amorphous Si3N4 film surface with NH2 and NH site densities of 4.3 and 4.3 nm⁻², respectively, reaction [C5HF6O2]* + Ru(EtCp)2 → EtCp* + [C5HF6O2]Ru(EtCp) (Ru(EtCp)2 = bis(ethylcyclopentadienyl)ruthenium) at a full inhibitor layer of hexafluoroacetylacetone (enol) (bound by Hhfac + NH2* → C5HO2F6* + NH3; 1.7 per nm²), less one molecule per cell,, 1.16 nm² periodic slab, gas held at 10 Pa
functional: transition-state theory on rev-vdW-DF2//r2SCAN+rVV10
remark: not checked against measurements; from a constrained structure, not a true saddle; its edge-sharing tetrahedra may be unusually reactive; one patch of a glass that a learned potential made; the slab has a lower form; with estimated vibrations
log10 of the rate constant from the adsorbed state in s⁻¹ at 250 °C: -40.7

InGaZnO4 (IGZO) in P2/m, nitrogen–gallium complex (N_O–Ga_Zn), Ga and Zn ordered in rows, charge 0, on the O site with 2 Ga at 1.89 to 1.90 Å and 2 Zn at 1.99 to 2.34 Å, atom: N with 3 Ga at 1.89 to 2.00 Å and 1 Zn at 1.96 Å, part of the defect
functional: r2SCAN ΔSCF
remark: such values missed their lab check
N 1s core-level binding energy shift relative to substitutional N on the O site in charge state -1: 0.92 eV
N 1s initial-state CLS vs. N_O (q = -1): 0.88 eV
core-hole screening contribution to the N 1s binding-energy shift with respect to substitutional N_O with charge -1: 0.04 eV

clean CoSi2(111) surface with Si–Co–Si trilayer termination, Cl atom (bonded to Si and Co of the surface) of reacted HfCl4 (split into Cl3Hf (on Co and Si) and Cl (on Co and Si)), θ = 0.91 nm⁻²
functional: r2SCAN on r2SCAN+rVV10 geometries
remark: other products may be lower
atoms-in-molecules (AIM) charge on Cl in the ground state: -0.66 e
net Bader charge of the core-ionized chlorine atom, core-hole charge included: -0.08 e
screening electrons gained by the adsorbate with the core hole (Bader count, which overstates charge transfer): 0.49

bare Pt(111) slab, reaction pyridine → C5H4N* + H* (by C-H scission), in-plane cell area 1.07 nm²
functional: r2SCAN+rVV10
remark: not checked against measurements; its electronic state is in doubt
ΔE, separated reactants → adsorbed products: -2.01 eV

AlN (aluminum nitride), vacant aluminum site, charge -2, spin 1/2, about Cs symmetry, nucleus: Al with 4 N at 1.87 to 1.90 Å, 1.87 Å from the atom with the most spin, mean of 2 alike
functional: DD-PBE0 on HSE06 geometries
remark: the isotropic part lacks core polarization
a_iso(²⁷Al): -29.0 MHz
²⁷Al dipolar hyperfine coupling b (A∥ = a_iso + 2b): 1.19 MHz

C-doped stepped Mo(321) (one dopant atom on the Mo site 0.7 Å below the surface), structural relaxation displaces carbon from the site
functional: rev-vdW-DF2
remark: metastable, as a structure with a displaced host atom lies lower
C z-coordinate relative to the top atoms of the clean slab (positive towards vacuum): -1.57 angstrom
off-site relaxation distance of carbon: 1.13 angstrom
distance from the carbon atom to its nearest molybdenum neighbor: 2.10 angstrom
q_Bader(C): -1.23 e
maximal displacement magnitude among host atoms: 0.20 angstrom

non-crystalline Ta2O5 with 4.7 surface OH groups per square nanometer, reaction [C2H3O2]* + MoCl5 → Cl* + [C2H3O2]MoCl4* at a full inhibitor layer of acetic acid (bound by AcOH + OH* → C2H3O2* + H2O; 3.9 per nm²), less one molecule per cell,, 1.27 nm² periodic slab, gas held at 10 Pa
functional: transition-state theory on rev-vdW-DF2//r2SCAN+rVV10
remark: not checked against measurements; a higher saddle may lie on the way; an unconfirmed saddle; in the adsorbed product the ligand only bridges to the surface; one patch of a glass that a learned potential made; other bonds change too; the product can fall back, so it assumes a further step that takes 1 s; the slab has a lower form; with estimated vibrations
log10 of net reaction events per site per second at 250 °C, disregarding competing reactions: -2.1
log10 of net reaction events per site per second at 400 °C, disregarding competing reactions: -4.1
log10 of net reaction events per site per second at 550 °C, disregarding competing reactions: -5.7

bare Ru(0001), C atom (in C2H5Zn; bonded to 3 H and C) of the adsorbed product of the step ZnEt2 → ZnEt* + Et*, coverage 0.99 per nm²
functional: r2SCAN on r2SCAN+rVV10 geometries
remark: the product may have lower forms; a charge-transfer final state, so the main line may lie higher
net Bader charge of the core-ionized carbon atom, core-hole charge included: -1.09 e
screening electrons gained by the adsorbate with the core hole (Bader count, which overstates charge transfer): 0.53

O at the coincidence interface of Cu(111) with C-terminated 3C-SiC(-1-1-1), one solute atom per 0.72 nm², matched at 13:9 surface cells, rotated by 13.9°, SiC strained by -1.4% and -1.4%
functional: GGA-PBEsol
remark: the same calculation in r2SCAN missed its lab check; an idealized interface, with no sites tried inside the SiC
Rice-Wang embrittlement energy per solute atom, signed negative for embrittlers and positive for cohesion enhancers, solute ending up on the Cu fracture surface: -0.87 eV

NbN (niobium nitride) in P-6m2, molybdenum hopping between interstitial positions
functional: r2SCAN meta-GGA
remark: not checked against measurements
migration barrier Em (∥ [001]): 1.68 eV
3D migration barrier: 1.94 eV
dissolution energy of Mo at the rate-limiting saddle point (reference: bulk molybdenum): 13.70 eV

Si in Fd-3m, interstitial Cu at the extrinsic stacking fault on (111), charge +1, relative to its lowest site in the bulk
functional: r2SCAN (VASP)
remark: not checked against measurements; the reference site may not be converged
site energy ΔE for 6-fold Si coordination, 12.6 Å from the central plane of the planar defect: 0.074 eV
site energy ΔE for 4-fold Si coordination, 15.3 Å from the central plane of the planar defect: 0.000 eV
site energy ΔE for 6-fold Si coordination, 15.7 Å from the central plane of the planar defect: 0.071 eV

(110) 180° DW in the tetragonal phase of BaTiO3, -1.5% in-plane biaxial strain, polar axis out of plane
functional: HSE06 on r2SCAN+rVV10 geometries
remark: not checked against measurements; may not be converged with the cell's length
DW migration barrier (whole wall, one step): 71.5 mJ/m²

gaseous Cr(CO)2, name: dicarbonylchromium
functional: binary-encounter-Bethe (BEB) theory on Hartree-Fock orbitals with an ωB97M-V threshold
remark: not checked against measurements; Hartree-Fock's electronic state may differ from DFT's; spin-contaminated
total electron-impact ionization cross section at the peak: 9.38 Å²
peak position of the electron-impact ionization cross section: 90 eV

amorphous multicomponent oxide with In, Ga and Zn cations in a mole ratio of 2:2:1, Ga atom (with a share of the trapped electrons; neighbours O at 1.92, 1.95 and 2.05 Å; nearest metal In at 2.72 Å; 3.22 Å from the defect) at interstitial H (charge -1; as a hydroxyl; nearest metals Zn at 2.6 Å, In at 2.7 Å, In at 2.8 Å, In at 3.0 Å and Ga at 3.2 Å)
functional: r2SCAN meta-GGA
remark: such values missed their lab check; a learned potential made the glass; metals trap two of the electrons, and in HSE06 such forms are almost never as stable as charge +1; includes a lasting rearrangement of the glass
C_Q(⁷¹Ga): -33.5 MHz
asymmetry parameter η of the electric field gradient tensor: 0.37

3R-MoS2 in R3m, Sb on S's site, on the 3a site with 3 Mo neighbours at a mean 2.40 Å, with the pure elements as reservoirs
functional: HSE06 hybrid DFT
remark: not checked against measurements
defect formation energy with EF halfway between the VBM and CBM: 1.87 eV
ground-state defect charge for EF − EV = Eg/2: -1 e
formation energy E_f of the defect with charge -1 for a Fermi level at the top of the valence band: 2.54 eV

gas-phase dissociation Y(vinyl)Cl2⁺ (rearranged) → YCl2 + C2H3⁺
functional: ωB97M-V//ωB97X-D3(BJ)
remark: not checked against measurements
dissociation energy (T = 0 K): 3.30 eV

α-alumina in R-3c, aluminum-site germanium, q = -2, S = 1/2, approximately C3 symmetry
functional: DD-PBE0 on HSE06 geometries
remark: this charge is never the stable one
net unpaired spin on all aluminum atoms combined: 0.08 electrons
net unpaired spin on all germanium atoms combined: 0.56 electrons
net unpaired spin on all oxygen atoms combined: 0.36 electrons

gaseous VCp, name: (cyclopentadienyl)vanadium
functional: B2GP-PLYP-D3(BJ)//ωB97X-D3(BJ)
remark: not checked against measurements; a ground state's spin is unsure
AEA: 0.36 eV
first VDE of the corresponding monoanion: 0.31 eV

Cu (copper) in Fm-3m, Cu-site Pt at the (111) ESF
functional: r2SCAN meta-GGA
Bader charge on Pt at the site closest to the fault plane: -0.74 e
shortest interatomic distance from Pt at the site adjacent to the fault plane (closest site): 2.569 angstrom
Q_Bader(Pt), far from the fault: -0.74 e
shortest bond length of Pt in the bulk-like region away from the fault: 2.569 angstrom
V_rel (far from the fault): 4.8 Å3

H-covered Si(001)-2×1, with one Ge atom just under the site, reaction H* + H* → H2(g) (recombinative desorption) at the two atoms of one dimer (Si-H and Si-H), in-plane supercell area 2.36 nm²
functional: rev-vdW-DF2//r2SCAN+rVV10
remark: not checked against measurements
ΔE to the non-interacting products (reaction energy): 1.94 eV
reaction energy ΔE before by-product desorption, products adsorbed: 1.89 eV
ΔE_des of the gaseous product: 0.06 eV

coherently strained Rh on Ru(0001), 1 ML thick
functional: r2SCAN+rVV10
Φ: 5.13 eV
shortest distance between the first layer and substrate Ru atoms: 2.63 angstrom
mean Bader charge per first-layer atom: -0.13 e
layer-resolved Hirshfeld spin moment per atom of the top layer, absolute value: 0.00 μ_B
d-band centre of the outermost atomic layer, referenced to the Fermi energy: -2.00 eV

adlayer of Cp on Si-terminated tetragonal WSi2(112), slab cell with a surface area of 1.66 nm²
functional: r2SCAN+rVV10//rev-vdW-DF2
remark: not checked against measurements
average formation energy per adsorbate at a coverage of 4.2 nm⁻², relative to gas-phase CH4 and H2: 5.92 eV
average formation energy per adsorbate at a coverage of 4.8 nm⁻², relative to gas-phase CH4 and H2: 6.08 eV

MgO (magnesium oxide), potassium interstitial
functional: r2SCAN meta-GGA
Q_Bader(K), q = +1: 0.65 e

isolated Cu adatom on strained Ir(111) (in-plane εxx = εyy = −3%)
functional: r2SCAN+rVV10
shortest interatomic distance to Ir at the top of the lowest hopping barrier: 2.43 angstrom
height h at the TS of the most favorable hop, above the top atom of the clean surface: 2.02 angstrom
Bader charge in the transition state (TS) of the easiest hop: 0.32 e
abs(μ_spin) on the adatom (Hirshfeld, easiest-hop saddle): 0.00 μ_B

Ge (germanium) in P63/mmc, Zr substituting for Ge at the I3-type (T2) stacking fault on the (0001) plane, q = 0, with respect to the same defect in the bulk
functional: r2SCAN (VASP)
remark: not checked against measurements; a lower structure may be missing
E_seg (hexagonal stacking, 1.2 Å from the fault midplane): 0.338 eV
site energy ΔE in a cubic (ABC) stacking environment, 2.1 Å from the central plane of the planar defect: 0.000 eV
site energy ΔE in a cubic (ABC) stacking environment, 4.5 Å from the central plane of the planar defect: -0.005 eV
E_seg (hexagonal stacking, 5.3 Å from the fault midplane): 0.326 eV
E_seg (hexagonal stacking, 11.1 Å from the fault midplane): 0.006 eV

reaction Rh(Me-amd)(CO)2* + O* → Rh(CH3NC(CH3)NCH2)(CO)2* + OH* on Rh(111), Me-amd: N,N'-dimethylacetamidinate
functional: harmonic transition-state theory on RPBE//rev-vdW-DF2
remark: a bond is so stretched that an adsorbate may be little more than its pieces; a ligand is bound by another atom than usual
common logarithm of the rate constant of the back reaction in s⁻¹ per site, at 300 °C and unit coverages: 5.6

substrate-free ultrathin HfO2 film (polar orthorhombic Pmn21 parent phase, (110) orientation, 5 cation layers), H2O adsorbed on both surfaces at 2 per 47 Å² each, indexed to lattice parameters 3.4, 5.1 and 3.8 Å
functional: r2SCAN+rVV10
remark: not checked against measurements; sensitive to the arrangement of H
average net cation charge from Bader analysis in cation layer 1, counted from the termination with the higher vacuum level: 2.66 e
average net cation charge from Bader analysis in cation layer 2, counted from the termination with the higher vacuum level: 2.66 e
average net cation charge from Bader analysis in cation layer 3, counted from the termination with the higher vacuum level: 2.66 e
average net cation charge from Bader analysis in cation layer 4, counted from the termination with the higher vacuum level: 2.66 e
average net cation charge from Bader analysis in cation layer 5, counted from the termination with the higher vacuum level: 2.66 e

hydroxylated α-cristobalite SiO2(101) (single silanols, 4.9 OH/nm²), band of the O-H stretch of weakly hydrogen-bonded OH bonded to Si (3 modes per cell) at the reacting site before the step O-H* + Hf(OMe)4 → O-Hf(OMe)3* + MeOH, 1.6 nm² per periodic cell
functional: r2SCAN+rVV10
average length of the stretching bonds: 0.968 angstrom
axial component of the bond's Cartesian interatomic force constant: 47.1 eV/Å²
H···O hydrogen-bond length: 2.30 angstrom

unimolecular decomposition ScHCl2⁻ → Cl⁻ + ScHCl in vacuum
functional: ωB97M-V//ωB97X-D3(BJ)
remark: not checked against measurements
dissociation energy (T = 0 K): 3.16 eV

wurtzite GaN alloyed with Ca and Si at 25% and 25% of the cation sites, respectively, relaxed lattice parameters and positions (zero stress), one Ga24Ca12Si12N48 SQS, no configurational averaging
functional: GGA-PBEsol
remark: the same calculation in r2SCAN+rVV10 missed its lab check
ion-clamped dielectric constant perpendicular to c: 5.72
high-frequency dielectric constant parallel to the c axis: 5.78

bare TiN(100), ordered monolayer of the carboxylic acid C3H6O2 (R-COOH → RCOO* + ½ H2, R = ethyl), 3.2 molecules per nm², 2 per cell
functional: rev-vdW-DF2
remark: this kind of calculation missed its lab check; such changes were mostly too negative
work-function modification Δϕ due to the coating: 0.04 eV

gaseous PH2(OtBu), name: (tert-butoxy)phosphine
functional: r2SCAN-D4//ωB97X-D3(BJ)
remark: not checked against measurements
IE_v: 9.17 eV
adiabatic IE: 8.12 eV